Ba2Ca4AlPb (P-1)
functional: HSE06 hybrid DFT
remark: doubtful: it includes the strain energy of another functional's geometry
energy of mixing from BaCa2Al and BaCa2Pb in the Cmcm structure: 4.279 meV/atom